Simulation summary

SOGGA run on WRh3 (space group I4/mmm), (100) surface, 7.6 Å film (remark: doubtful: it includes the strain energy of another functional's geometry) finished: specific surface energy = 3.24 J/m²
rev-vdW-DF2 run on BiSF (space group P3m1), sheet, 2 layers (remark: doubtful) finished: E_vac − E_CBM = 5.99 eV
HISS run on tetragonal V3B2 (space group No. 127), substitutional La impurity at the vanadium site (La_V) (12-fold site), 1/18 substitution finished: electronic density of states near the Fermi level (within about 0.4 eV) = 0.251 states/eV per atom
DFT (r2SCAN) run on TaNb2Ge6 (space group C222), Hf substituting for Ta, 1 in 4 finished: electronic density of states near the Fermi level (within about 0.4 eV) = 0.314 states/eV per atom
DFT (r2SCAN) run on Mg4FeRh5 (space group P4/mmm), (101) surface, 12.0 Å film finished: specific surface energy = 2.01 J/m²
HSE06+D3(BJ) run on orthorhombic AsOF (space group No. 33), neutral F-site vacancy (V_F), 24-atom supercell, referenced to the pure elements (remark: doubtful: it includes the strain energy of another functional's geometry) finished: defect formation energy = 4.20 eV
MACE-MPA-0 (machine-learned potential) run on tetragonal Mg4RhNi (space group No. 97) finished: bulk modulus = 58 GPa
AM05 run on Pb2ZrTiO6 (space group Cm), neutral Pb vacancy (5-fold site), 40-atom cell, from the pure elements (remark: doubtful: it includes the strain energy of another functional's geometry) finished: defect formation energy = 4.07 eV
hybrid DFT (HSE06) run on tetragonal TlInF3 (space group No. 139) finished: cell volume per atom = 19.3 A^3/atom
DFT (LDA) run on rhombohedral Ba2BiTaO6 (space group No. 148), substitutional Ge impurity at the Ta site (Ge_Ta), 1/4 substitution (remark: doubtful: it includes the strain energy of another functional's geometry) finished: ΔE_sub = 6.51 eV
hybrid DFT (HSE06) run on hexagonal La2AuZnSi2 (space group No. 187) finished: electronic density of states near the Fermi level (within about 0.4 eV) = 0.545 states/eV per atom
HISS run on tetragonal HfTiZr6Pd4 (space group No. 107) finished: computed Eg = 0.00 eV
PBEsol+D3 run on Cd2Zn6S5Se3 (space group P3m1) finished: computed largest gap near EF = 0.873 eV, computed occupied-unoccupied gap = 0.873 eV
hybrid DFT (HSE06) run on TaNO (space group C2/m), Ge substituting for Ta (next to 3 N and 3 O), 1 in 12 finished: lattice parameter a = 12.88 angstrom, b-axis length = 3.851 angstrom, c-axis lattice parameter = 6.715 angstrom, average bond length at the dopant site (6 nearest neighbors) = 2.025 angstrom, ΔV/V (per-atom volumes) = -0.851 %
hybrid DFT (HSE06) run on orthorhombic Au6Ag5In (space group No. 71), (001) facet, 12.2-Å-thick slab (remark: doubtful) finished: electronic density of states near the Fermi level (within about 0.2 eV) = 0.275 states/eV per atom
PET-OMAD-S (machine-learned potential) run on orthorhombic Pt8CuAg3Ga4 (space group No. 71) finished: Voigt–Reuss–Hill shear modulus = 44.31 GPa, modulus of elasticity (Hill average) = 123.3 GPa, maximum phonon frequency at Γ (simulation cell) = 216.8 cm^-1, ΔH_mix relative to Pt2CuGa (I4/mmm) and Pt2AgGa (I4/mmm) = 0.672 meV atom⁻¹, VRH Poisson's ratio = 0.392, longitudinal wave velocity of the polycrystalline aggregate = 3.988 km/s
DFT (r2SCAN) run on tetragonal Rh2ZnIn5 (space group No. 84), (001) facet, 3.6-Å-thick slab finished: E_vac − EF = 4.05 eV
DFT (r2SCAN) run on rhombohedral ScHf2Rh4Zn (space group No. 166), (10-10) facet, 3.9-Å-thick slab finished: electronic density of states near the Fermi level (within about 0.2 eV) = 0.571 states/eV per atom
hybrid DFT (HSE06) run on triclinic Cd6ZnSe3Te4 (space group No. 1), neutral native Te interstitial (Te_i), 28-atom supercell, referenced to the pure elements (remark: doubtful: it includes the strain energy of another functional's geometry) finished: defect formation energy = 1.95 eV
HSE12 run on hexagonal ZrMo2N3 (space group No. 193), substitutional Ru impurity at the Mo site (Ru_Mo), 1/12 substitution finished: electronic density of states near the Fermi level (within about 0.4 eV) = 0.312 states/eV per atom
hybrid DFT (HSE06) run on tetragonal Pt8Ge (space group No. 139), (001) facet, 4.0-Å-thick slab (remark: doubtful: it includes the strain energy of another functional's geometry) finished: specific surface energy = 1.87 J/m²
hybrid DFT (HSE06) run on GdLa3O (space group Cmmm), Y substituting for Gd, 1 in 6 (remark: doubtful: it includes the strain energy of another functional's geometry) finished: ΔE_sub = -0.09 eV
DFT (r2SCAN) run on Bi6TeO12 (space group R-3), Sb substituting for Bi, 1 in 12 finished: ΔE_sub = -0.07 eV
DFT-PBEsol run on orthorhombic GeS2 (space group No. 43), substitutional Mg impurity at the Ge site (Mg_Ge) (site 1 of 2), 1/12 substitution finished: ΔE_sub = 0.89 eV